Simulation summary

r²SCAN run on Cu2FeGeS4 (Pmn2_1, #31) finished: elastic stiffness C44 = 28.4 GPa, elastic stiffness C55 = 26.4 GPa, elastic stiffness C66 = 30.0 GPa
r2SCAN+rVV10 run on Ba2AgBi3 (Pmm2) finished: elastic stiffness C11 = 42.2 GPa, elastic stiffness C12 = 18.6 GPa, elastic stiffness C13 = 16.7 GPa, elastic stiffness C22 = 69.6 GPa, elastic stiffness C23 = 45.6 GPa, elastic stiffness C33 = 70.9 GPa